amorphous SiO2 with 4.1 OH per nm², reaction O-H* + HfCl4 → O-HfCl3* + HCl at a full inhibitor layer of (dimethylamino)trimethylsilane (bound by SiMe3(NMe2) + H* → SiC3H9* + C2H7N; 2.8 per nm²), 1.45 nm² cell by r2SCAN+rVV10 (remark: one patch of a glass that a learned potential made; the slab has a lower form) -> Bader charge of the reacting O atom at the transition state -1.50 e, Bader charge of the reacting H atom at the transition state 0.44 e, Bader charge of the reacting Hf atom at the transition state 2.53 e, Bader charge of the reacting Cl atom at the transition state -0.46 e